Calculated properties

DD-RSH-CAM run on Ga3AlP4 [P-43m], interstitial Mn, an ordered alloy (remark: this charge state isn't settled) finished: d_NN(Mn–P) at q = +2 = 2.43 Å, d_NN(Mn–P) at q = +1 = 2.42 Å, d_NN(Mn–P) at q = 0 = 2.43 Å, d_NN(Mn–P) at q = -1 = 2.44 Å